crystal & space group & functional & bulk modulus K [GPa] \\
\hline
Sc3Ti2GaCo6 & Immm & PET-OMat-S (machine-learned potential) & 138 \\
BaPbS$_{2}$ & Pm & PBEsol & 38 \\
CuPdAg$_{4}$ & C2/m & PET-MAD-S 1.6 (machine-learned potential) & 103 \\
V5Zn & Cmmm & PBEsol & 180 \\